Simulation summary

transition state of the gas-phase reaction HfCpCl3 + Si(NH2)4 → Hf(NHSi(NH2)3)CpCl2 + HCl, singlet path; second reactant: a molecular model of an amino group; surface modeled: silicon nitride by ωB97X-D3(BJ) (remark: another of the model's groups binds in the highest saddle, which may lie too low) → magnitude of the imaginary frequency 106 cm-1, Hf-N distance (additional bond between the two reactants) 2.37 Å, Hf-N Mayer bond order (additional bond between the two reactants) 0.45, total Hirshfeld charge on the first reactant's atoms -0.16 e
activated complex in the gas-phase protolytic reaction between SiH3N(CH3)2 and CH3OH that yields SiH3OCH3 and HN(CH3)2, singlet pathway by ωB97X-D3(BJ) → magnitude of the imaginary frequency 1136 cm-1, total Hirshfeld charge on the first reactant's atoms 0.08 e
transition state of the gas-phase reaction HfCpCl3 + SiH3OSiOSiH3 → Hf(SiCl(OSiH3)2)CpCl2, singlet path, step 2 of 2; second reactant: a molecular model of a twofold Si, which is a silylene; surface modeled: silica by ωB97X-D3(BJ) (remark: another of the model's groups binds in the highest saddle, which may lie too low) → magnitude of the imaginary frequency 71 cm-1, total Hirshfeld charge on the first reactant's atoms 0.02 e
the transition state of the gas-phase oxidative addition RuCl2(CO)2 + Si2H6 → Ru(SiH3)2Cl2(CO)2, triplet path by ωB97X-D3(BJ) → magnitude of the imaginary frequency 120 cm-1, total Hirshfeld charge on the first reactant's atoms -0.08 e, net spin population on the first reactant's atoms 1.68